Simulation summary

According to DFT (PBE), a sheet of GaBiSb6Se4Te8 (remark: doubtful: it includes the strain energy of another functional's geometry) has an alloy formation energy referenced to the corresponding BiSb3Se2Te4 and GaSb3Se2Te4 sheets of 2.912 meV/atom.